Calculated properties

B2GP-PLYP-D3(BJ)//ωB97X-D3(BJ) predicts that the gas-phase dissociative ionization e⁻ + SnMe3(O2CH) → SnMe3⁺ + O2CH + 2 e⁻ (remark: not checked against measurements) has a 0 K thermochemical limit for the reaction of 10.72 eV.
r2SCAN + transition-state theory gives H_i in a-Ga-Zn-O (Ga:Zn = 2:1) (168-atom model no. 7) (remark: a learned potential made the glass; the activation energy is too high, to judge by measurements) a log10 of the defect diffusion coefficient in cm²/s for charge state +1 at 100 °C of -16.6, a log10 of the defect diffusion coefficient in cm²/s for charge state +1 at 200 °C of -13.5, a log10 of the defect diffusion coefficient in cm²/s for charge state +1 at 300 °C of -11.4 and a log10 of the defect diffusion coefficient in cm²/s for charge state +1 at 400 °C of -9.9.
r2SCAN+rVV10 predicts that the removal of one surface atom as GeF2(g) on Ge(100) slab with F surface coverage of 7.8 atoms per square nanometre, built from the bare p(2×2) surface with buckled dimers (simulation cell with a 1.28 nm² cross-section parallel to the surface) (remark: not checked against measurements; a rebuilt layer, which a real surface needn't reach; an upper bound) has a ΔE_removal at the most favorable site found, with any ligands drawn from the surface of 2.20 eV.
B2GP-PLYP-D3(BJ)//ωB97X-D3(BJ) gives CF3S⁻ formation by electron attachment to gas-phase CF3SH with loss of a neutral hydrogen atom (parent molecule: trifluoromethanethiol) (remark: not checked against measurements) a 0 K thermochemical limit for the reaction of 0.47 eV.
optB88-vdW//r2SCAN+rVV10 predicts that trihydrido(trimethylamine)aluminium adsorbed on methylated a-SiO2 slab modeling SiOCH, bearing 2.8 Si-CH3 groups and 1.4 OH groups per nm² (cell footprint 1.45 nm²) (remark: not checked against measurements; one patch of a glass that a learned potential made; the slab may have a lower form) has an E_ads of the molecule (negative = bound) of -0.95 eV.
rev-vdW-DF2 gives the reaction Ni(CH3N(CH2)CH2CH2N(CH3)CH3)Cl2* → NiCl2* + CH3N(CH2)CH2CH2N(CH3)CH3* on Al/Ni-terminated NiAl(110) (remark: the barrier may be far too high, as the path may not begin at the reactant's lowest pose) a Ni-N separation at the saddle point for the dissociating bond of 3.24 Å, a ν‡ (magnitude of the imaginary frequency, fixed slab) of 48 cm⁻¹, a q_Bader(ads) at the TS of -1.98 e and a ΔZPE‡ (forward) of -0.03 eV.
HSE06 on r2SCAN geometries predicts that slip by 1/2[110] on the (001) plane in AlSb (F-43m) (interlayer distance across the slip plane: 1.54 Å) (remark: not checked against measurements) has an unstable SFE with out-of-plane relaxation only of 1816 mJ/m².
DD-PBE0 predicts that oxygen vacancy in amorphous indium–gallium oxide (In:Ga atomic ratio 2:1) (remark: a learned potential made the glass; not checked against measurements; leaves out sites that trap nothing; some of its traps are shallow in r2SCAN, and may ionise in a larger cell) has a standard deviation of the ε(+2/0) transition level across defect sites of 0.32 eV, a spread (1σ) of the +2/0 defect transition level over sites, once any downhill hop has occurred in each charge state of 0.29 eV and a σ[ε(+2/0)] over sites, both charges kept on one site of 0.35 eV.
harmonic transition-state theory on optB88-vdW//rev-vdW-DF2 predicts that the surface reaction CH2C_ads → CH2_ads + C_ads at the Co/Si-terminated (100) surface of CoSi (remark: the same calculation in rev-vdW-DF2 missed its lab check on barriers) has a log10 kf(200 °C) in s⁻¹ of -6.5, a log10 kf(300 °C) in s⁻¹ of -3.1 and a log10 kf(400 °C) in s⁻¹ of -0.7.
harmonic transition-state theory on RPBE//rev-vdW-DF2 gives the dissociation of adsorbed RuH(PF3)2 into adsorbed Ru(PF3)2 and H on Ru(0001) a 300 °C reverse rate constant per site at unit coverages, log10(k/s⁻¹) of 11.8.
r2SCAN + T-matrix and Boltzmann transport gives an arsenic interstitial (As_i) in BN (F-43m) (q = +3, defect density 1×10²⁰ cm⁻³, without phonon-carrier scattering) (remark: this method missed its lab check on dopants that give free carriers; the defect's scattering is probably a little low) an average inverse relaxation time for phonon-defect scattering at 3 THz (force-constant change ΔK only) of 1.4 ns⁻¹, an average inverse relaxation time for phonon-defect scattering at 4 THz (force-constant change ΔK only) of 5.2 ns⁻¹, an average inverse relaxation time for phonon-defect scattering at 6 THz (force-constant change ΔK only) of 42 ns⁻¹, an average inverse relaxation time for phonon-defect scattering at 8 THz (force-constant change ΔK only) of 250 ns⁻¹, an average inverse relaxation time for phonon-defect scattering at 12 THz (force-constant change ΔK only) of 270 ns⁻¹ and an average inverse relaxation time for phonon-defect scattering at 16 THz (force-constant change ΔK only) of 160 ns⁻¹.
r2SCAN meta-GGA gives an O atom (bonded to 1 In, 2 Ga and 1 Zn; 3.68 Å from the defect) at interstitial H (charge +1; as a hydroxyl; nearest metals Ga at 2.3 Å, Zn at 2.7 Å, In at 2.7 Å, Ga at 2.9 Å and In at 2.9 Å) in amorphous In-Ga-Zn-O (In:Ga:Zn = 1:3:2) (remark: not checked against measurements; a learned potential made the glass; without the cell's charged background, about 0.2 eV higher per unit of positive charge; with the core hole its sign may differ) an O 1s XPS binding energy shift (initial-state approximation) referenced to the mean of all O sites in the defect-free film of 0.69 eV and a change in the atom's initial-state O 1s binding energy on introducing the defect of 0.03 eV.
harmonic transition-state theory on optB88-vdW//rev-vdW-DF2 predicts that the reaction MoO2Cl2* + SiI3* → MoO2Cl* + SiClI3* on the Si-terminated tetragonal MoSi2(112) surface (remark: the same calculation in rev-vdW-DF2 missed its lab check on barriers; close to its periodic image, so may depend on the cell's size; only an estimate, as no saddle converged) has a log10 of the forward rate coefficient in s⁻¹ per surface site at 200 °C, for unit coverages of the reactants of 0.5, a log10 of the forward rate coefficient in s⁻¹ per surface site at 300 °C, for unit coverages of the reactants of 2.6 and a log10 of the forward rate coefficient in s⁻¹ per surface site at 400 °C, for unit coverages of the reactants of 4.0.
rev-vdW-DF2 gives the band of the umbrella of SiH3 bonded to Ge (one mode per cell) at the reacting site after the step SiH4(g) → SiH3* + H* (at two bonded surface atoms (bare Ge and bare Ge)) on otherwise H-saturated Si(110) surface (cell covering 1.3 square nanometres) (remark: not checked against measurements; the product may have lower forms) an infrared band strength per cell for out-of-plane polarisation of 110 km/mol.
r2SCAN-D4//ωB97X-D3(BJ) predicts that the gas-phase dissociative ionization e⁻ + W(CO)5(NCMe) → W(CO)4(NCMe)⁺ + CO + 2 e⁻ (NCMe: acetonitrile) (remark: not checked against measurements) has a 0 K thermochemical limit for the reaction of 9.30 eV.
rev-vdW-DF2 predicts that the reaction C2H2* → 2 CH* on Ir(111) precovered with 7.8 CH per nm² (1.03 nm² of surface per periodic cell) (remark: this method missed its lab check on clean surfaces' barriers; the barrier may be too high, as the path starts above the reactants' lowest state; any barrier to entering the layer is left out) has a transition-state energy referenced to the vapour-phase reactant of -1.09 eV.
r2SCAN meta-GGA predicts that a Zn atom (bonded to 4 O; 3.43 Å from the defect) at an O vacancy holding two H (charge +2; as one H on metal and a hydroxyl; the missing O was bonded to 2 Ga and 1 Zn; nearest metals Ga at 1.7 Å, Ga at 1.9 Å, In at 4.0 Å, Ga at 4.0 Å and Zn at 4.2 Å) in amorphous InGaZnO4 of low density (5.24 g/cm³) (remark: not checked against measurements; a learned potential made the glass; without the cell's charged background, about 0.2 eV higher per unit of positive charge; with the core hole its sign may differ) has a Zn 1s XPS binding energy shift (initial-state approximation) referenced to the mean of all Zn sites in the defect-free film of -0.06 eV and a change in the atom's initial-state Zn 1s binding energy on introducing the defect of 0.03 eV.
r2SCAN with HSE06 band edges predicts that a magnesium interstitial (Mg_i) in o-HfO2 (Pca21) (under the most favourable growth conditions for the dopant, Δμ_Mg = -0.31 eV relative to the elemental phase) (remark: a lower state may be missing; not checked against measurements) has a formation energy at the VBM for charge state +2 of -4.73 eV, a formation energy at the VBM for charge state 0 of 5.09 eV and a formation energy (EF = Eg/2) of 1.36 eV.
LAK on r2SCAN geometries predicts that an O atom (bonded to 4 In; 2.60 Å from the defect) at an O vacancy holding two H (charge +2; as one H on metal and a hydroxyl; the missing O was bonded to 4 In; nearest metals In at 2.0 Å, In at 2.2 Å, In at 2.3 Å, In at 2.5 Å and Ga at 3.5 Å) in amorphous In-Ga-Zn oxide (In:Ga:Zn = 3:1:2) (remark: such values missed their lab check; a learned potential made the glass; includes a lasting rearrangement of the glass) has a ¹⁷O QCC (C_Q) of -2.26 MHz.
DFT (PBEsol) predicts that randomly located hydrogen interstitial defects (H_i) in TiSi2 (Fddd) (6.2 for every 100 atomic sites of the perfect crystal) has a d_min(H–H) of 2.08 Å, a minimum H–Ti nearest-neighbor distance of 1.79 Å, a minimum H–Si nearest-neighbor distance of 1.65 Å, a d_min(Ti–Ti) of 3.13 Å, a minimum Ti–Si nearest-neighbor distance of 2.47 Å and a d_min(Si–Si) of 2.44 Å.
ωB97X-D3(BJ) predicts that gaseous MgH(OiPr)⁻ (doublet, anion of: hydrido(isopropoxo)magnesium) has a ZPE of 2.756 eV.
PBE0-D3(BJ) on r2SCAN+rVV10 geometries gives the reaction Si-N + HCl → Si-Cl + H-N of one molecule with one Si-N bond in hydrogenated amorphous silicon carbon nitride (SiCN:H) with 39 at.% H (model composition Si36N22C28H54) (for scission of one 1.77 Å bond chosen for a low saddle-point energy, between the attacked Si (bonded to 2 N, 2 C) and the leaving N (bonded to 1 H, 2 Si, at 116° and 118° to the bond)) (remark: the glass is a bond-switching model; the molecule falls apart with no barrier; the attacked bond doesn't fully break) a theoretical band gap Eg of the simulation cell (Γ point, product) of 5.56 eV.
HSE06 hybrid DFT predicts that a single N-for-O substitution in an amorphous oxide with cation composition In:Ga:Zn = 2:1:2 (oxygen position formerly bound to one gallium (1.90 Å) and two indium atoms (2.04, 2.11 Å)) (remark: a learned potential made the glass; not checked against measurements, and a related check on crystals missed; a single hole may be bound too weakly; one site in one model) has an effective electron correlation energy (U) of -0.56 eV.
optB88-vdW//rev-vdW-DF2 predicts that the reaction SiHI* → SiH* + I* on Si-terminated TiSi(210) (axes b < c < a) (remark: not checked against measurements) has a reaction energy for separately adsorbed reactants and products of 0.10 eV.
LAK on r2SCAN geometries predicts that an In atom (bonded to 6 O; to 5 O without the defect; 3.33 Å from the defect) at an O vacancy holding one H (charge -1; as H on metal; the missing O was bonded to 1 Ga and 2 Zn; nearest metals Zn at 1.6 Å, Ga at 1.6 Å, Zn at 2.2 Å, Zn at 2.6 Å and In at 3.3 Å) in amorphous In-Ga-Zn oxide (In:Ga:Zn = 2:1:1) (remark: such values missed their lab check, which had only other elements; a learned potential made the glass; the structure isn't a minimum in HSE06; it may ionize in a larger cell; metals trap two of the electrons, and in HSE06 such forms are almost never as stable as charge +1; the sign means little, as η is near 1) has a ¹¹⁵In nuclear quadrupole coupling constant (C_Q) of -169 MHz.
r2SCAN + T-matrix and Boltzmann transport gives a hafnium-on-carbon substitution (Hf_C) in 4H-SiC (4H, C h-site, q = 0, off-site relaxed Hf, akin to an interstitial plus adjacent vacancy, n_def = 1 × 10^20 cm^-3) (remark: this method missed its lab check) an avg. phonon-defect scattering rate (ΔM only, f = 2 THz) of 3.9 ns⁻¹, an avg. phonon-defect scattering rate (ΔM only, f = 3 THz) of 46 ns⁻¹, an avg. phonon-defect scattering rate (ΔM only, f = 4 THz) of 630 ns⁻¹, an avg. phonon-defect scattering rate (ΔM only, f = 6 THz) of 140 ns⁻¹, an avg. phonon-defect scattering rate (ΔM only, f = 8 THz) of 64 ns⁻¹ and an avg. phonon-defect scattering rate (ΔM only, f = 12 THz) of 79 ns⁻¹.
r2SCAN+rVV10 predicts that tetragonal (P42/nmc) ZrO2 with Y on 6.25% of the cation sites and compensating vacancies on 1.56% of the O sites (clamped to the polar phase's (111) plane at +1% biaxial strain, in its own lowest orientation, one quasi-random Zr30Y2O63 cell) (remark: not checked against measurements) has a shortest edge length of the pseudo-cubic unit cell of 5.111 Å, a bpc (apc ≤ bpc ≤ cpc) of 5.121 Å and a longest cell edge in the pseudocubic setting of 5.221 Å.
r2SCAN + T-matrix and Boltzmann transport gives a selenium-on-nitrogen substitution (Se_N) in β-Si3N4 (P63/m) (site: N 2c (3-fold axis), charge state: +1, 1E20 defects/cc, w/o free-carrier scattering) (remark: this method missed its lab check on dopants that give free carriers; the defect's scattering is probably a little low; this method makes the pure crystal's conductivity far too high) an average inverse relaxation time for phonon-defect scattering at 2 THz (force-constant change ΔK only) of 0.22 ns⁻¹, an average inverse relaxation time for phonon-defect scattering at 3 THz (force-constant change ΔK only) of 2.5 ns⁻¹, an average inverse relaxation time for phonon-defect scattering at 4 THz (force-constant change ΔK only) of 5.1 ns⁻¹, an average inverse relaxation time for phonon-defect scattering at 6 THz (force-constant change ΔK only) of 130 ns⁻¹, an average inverse relaxation time for phonon-defect scattering at 8 THz (force-constant change ΔK only) of 120 ns⁻¹ and an average inverse relaxation time for phonon-defect scattering at 12 THz (force-constant change ΔK only) of 92 ns⁻¹.
r2SCAN+rVV10 gives erbium-doped HfO2 in the polar Pca2_1 phase, Er on 6.25% of cation sites with compensating V_O on 1.56% of O sites (unstressed, disorder represented by a single Hf30Er2O63 quasirandom cell) a Bader charge of Er (average) of 2.20 e, a Bader charge of Hf (average) of 2.73 e and a Bader charge of O (average) of -1.37 e.
r2SCAN meta-GGA predicts that cation–anion codoped Pca2₁ Hf0.5Zr0.5O2 (Ta on 3.12% of cation sites, N on 1.56% of anion sites) (unstressed, one Zr16Hf15TaO63N SQS, uniform polarization inversion, polar → tetragonal → reversed polar) (remark: not checked against measurements) has a ferroelectric switching barrier of 59.4 meV per formula unit, an energy of the switched state relative to the initial state, with the dopant sites unchanged of -0.1 meV per formula unit and a spontaneous polarization Ps (half the switched charge along c) of 51.7 μC/cm².
ωB97M-V/SMD//B3LYP-D4 with no outer waters gives the singly charged C2H6NO anion in the aqueous phase (singlet; ligand, in any protonation state: ethanolamine) an orbital energy of the HOMO of -8.009 eV, an ε_LUMO (orbital may be diffuse) of 1.480 eV, a solvation energy from a continuum solvent model of -327.2 kJ mol⁻¹ and a dipole moment in the center-of-mass frame of 6.58 D.
ωB97M-V//ωB97X-D3(BJ) gives the gas-phase EI fragmentation SeHF + e⁻ → [SeH]⁺ + F + 2e⁻ (remark: not checked against measurements) a 0 K thermochemical limit for the reaction of 13.04 eV.